Computed values

When one added water molecule (whole or as two hydroxyls) in amorphous In-Zn oxide (In:Zn = 2:1) (at a site beside a void where it rests at charge 0 as two hydroxyls, with O bonded to In at 2.20 Å, In at 2.31 Å, In at 2.40 Å, and O bonded to Zn at 2.02 Å, In at 2.26 Å, Fermi level at the conduction band minimum, against water vapour) is calculated with HSE06 (relaxed in HSE06) (remark: a learned potential made the glass; not checked against measurements, and a related check on crystals missed; without dispersion; one site in one model), the defect formation energy E^f[X^q] for q = 0 is -1.22 eV. When interstitial O in amorphous In-Zn oxide (In:Zn = 1:1) (at a site where it rests at charge 0 as a peroxide ion, with O bonded to Zn at 2.01 Å, Zn at 2.09 Å, In at 2.22 Å, and O bonded to In at 2.15 Å, In at 2.46 Å, Fermi level at the conduction band minimum, against ½O2) is calculated with DFT-r2SCAN (remark: a learned potential made the glass; not checked against measurements, and a related check on crystals missed; one site in one model), the defect formation energy E^f[X^q] for q = 0 is 0.73 eV and the defect formation energy E^f[X^q] for q = -2 is -0.55 eV. We ran optB88-vdW//rev-vdW-DF2 on Ru(Me-amd) adsorbed on Ru(0001) (Me-amd: N,N'-dimethylacetamidinate) (remark: the same calculation in rev-vdW-DF2 missed its lab check) and found that its ΔE<sub>f</sub> [Ru(s), CH<sub>4</sub>(g), NH<sub>3</sub>(g), H<sub>2</sub>(g) reference] is 3.93 eV. When CHCC adsorbed on the (111) facet of NiSi<sub>2</sub> with Si as the terminating layer is calculated with optB88-vdW//rev-vdW-DF2 (remark: the same calculation in rev-vdW-DF2 missed its lab check), the formation energy referenced to gas-phase CH<sub>4</sub> and H<sub>2</sub> is 5.31 eV. When interstitial O atom in the vicinity of the a-HfO<sub>2</sub>/a-SiO<sub>2</sub> interface (2.2 Å into the amorphous SiO2 from interface 2, bonded to 1 O + 1 Si at charge 0, bonded to 1 Hf + 1 Si at charge -2, Fermi level at the VBM of amorphous HfO2, against O2 molecules) is calculated with DFT-HSE06 (remark: one site in one model; not checked against measurements), the E^f (q = 0) is 1.05 eV. When OOH(ads) on Ir(111) is calculated with r²SCAN+rVV10//rev-vdW-DF2 (remark: the same calculation in rev-vdW-DF2 missed its lab check; some starts fell apart, so it may be short-lived), the formation energy referenced to gas-phase H<sub>2</sub>O and H<sub>2</sub> is 3.35 eV. When N on O's site in amorphous In2O3 (at an O site originally bonded to In at 2.12 Å, In at 2.12 Å, In at 2.18 Å, In at 2.25 Å, Fermi level at the conduction band minimum, against ½N2 and ½O2) is calculated with DFT-HSE06 (remark: a learned potential made the glass; not checked against measurements, and a related check on crystals missed; a single hole may be bound too weakly; one site in one model), the defect formation energy E^f[X^q] for q = 0 is 5.10 eV. When CHCCHCC on (010)-oriented ScSi with a mixed Sc/Si terminating layer (crystal axes chosen so that c < a < b) is calculated with r²SCAN+rVV10//rev-vdW-DF2 (remark: the same calculation in rev-vdW-DF2 missed its lab check), the formation energy referenced to gas-phase CH<sub>4</sub> and H<sub>2</sub> is 7.99 eV. When CH3C(CH)(CH3)NH2 adsorbed on Mo(110) is calculated with rev-vdW-DF2 (remark: this method missed its lab check), the reaction energy to form it from the gases CH<sub>4</sub>, NH<sub>3</sub> and H<sub>2</sub> is 1.47 eV. When CH<sub>3</sub>CHCH<sub>3</sub> on the mixed nickel/silicon-terminated NiSi (111) surface is calculated with optB88-vdW//rev-vdW-DF2 (remark: the same calculation in rev-vdW-DF2 missed its lab check), the formation energy referenced to gas-phase CH<sub>4</sub> and H<sub>2</sub> is 0.67 eV. We ran RPBE//rev-vdW-DF2 on Ti(CH<sub>2</sub>)(CH<sub>3</sub>) on the mixed nitrogen/titanium-terminated TiN (100) surface (remark: the same calculation in rev-vdW-DF2 missed its lab check) and found that its formation energy with Ti(s), CH<sub>4</sub>(g) and H<sub>2</sub>(g) as reference states is 2.78 eV. When Cu(CH3CH(CH2)NC(CH3)NCH(CH3)CH3) adsorbed on Al-terminated θ-CuAl2(001) is calculated with rev-vdW-DF2 (remark: this method missed its lab check), the ΔE<sub>f</sub> [Cu(s), CH<sub>4</sub>(g), NH<sub>3</sub>(g), H<sub>2</sub>(g) reference] is 5.57 eV. When interstitial Cl in amorphous Ga-Zn-O with an Ga/Zn atomic ratio of 5/1 (at a site where it rests at charge -1 as a chloride ion, with Cl bonded to Ga at 2.38 Å, Ga at 2.44 Å, Zn at 2.82 Å, Fermi level at the conduction band minimum, against ½Cl2) is calculated with HISS (remark: a learned potential made the glass; not checked against measurements; one site in one model), the defect formation energy E^f[X^q] for q = -1 is -1.73 eV. We ran RPBE//rev-vdW-DF2 on CH3C(N)NC(CH2)O adsorbed on Cu(111) (remark: the same calculation in rev-vdW-DF2 missed its lab check) and found that its formation energy with CH<sub>4</sub>(g), H<sub>2</sub>O(g), NH<sub>3</sub>(g) and H<sub>2</sub>(g) as reference species is 8.26 eV. When F interstitial in 1:1:4 (In:Ga:Zn) amorphous In-Ga-Zn oxide (averaged over sites, Fermi level at E<sub>C</sub>, chemical potential from ½F<sub>2</sub>) is calculated with DFT-HSE06 (remark: a learned potential made the glass; not checked against measurements), the defect formation energy E^f[X^q] for q = -1 is -3.10 eV. When interstitial O atom in the vicinity of the SiO<sub>2</sub>/Si<sub>3</sub>N<sub>4</sub> interface (2.9 Å into the amorphous Si3N4 from interface 1, bonded to 2 Si at charge +1, bonded to 2 Si at charge -2, Fermi level at the VBM of amorphous Si3N4, against O2 molecules) is calculated with HISS (remark: one site in one model; not checked against measurements), the E^f (q = -2) is 3.49 eV.